Calculated properties

* monoclinic CaHf5Pd [C2/m]: r2SCAN heat of formation -0.17 eV atom⁻¹
* trigonal NiAl3Ge3 [P-3m1]: r2SCAN crystal density 4.45 g/cm³, formation energy with respect to competing phases 45 meV atom⁻¹, cohesive energy per atom 4.06 eV atom⁻¹, electronic DOS g(EF) 0.16 per eV per atom
* monoclinic CaBe5P4 [P2/m]: r2SCAN bulk modulus B0 88 GPa
* ZrSi6 [Cmcm]: r2SCAN volume per atom 18.7 A^3/atom